zinc-blende AlAs (F-43m), +0.75% biaxial strain in the (001) plane / PBEsol / calculated band gap: 1.26 eV; vs measured: unstrained AlAs (cubic, F-43m): band gap = 2.16 eV (indirect)